PtAgSr6 [P-3, #147] was studied in LDA (remark: doubtful: it includes the strain energy of another functional's geometry), where its E − E(R-3 ordering) equals 9.915 meV per atom.

cadmium hafnate [R32, #155] (R3 configuration, 12% heteroatomic pairs) was studied in MACE-MPA-0 (machine-learned potential), where its E − E(R-3 ordering) equals 136.3 meV per atom.

Within PBEsol, GeIrF6 [P3, #143] (remark: doubtful: the cells may differ in a second way, such as a distortion that only some of them made, so their differences needn't come from the stated change) is found to have an E − E(R-3 ordering) of -53.83 meV per atom.

Within HSE06, CoMoV3Ti3 [Fmm2, #42] (remark: doubtful: it includes the strain energy of another functional's geometry) is found to have an E − E(R-3 ordering) of 8.782 meV per atom.